{"compound": "Nb", "space_group": "Im3̄m, No. 229", "system": "under uniaxial tension along [100], all other stress components relaxed", "method": "DFT (r2SCAN)", "remark": "past the first instability in r2SCAN", "shortest Nb–Nb bond length at peak stress among bonds present in the unstrained crystal [Å]": 2.95, "maximum Nb-Nb distance at maximum stress among pairs that are neighbors at zero strain [Å]": 3.88}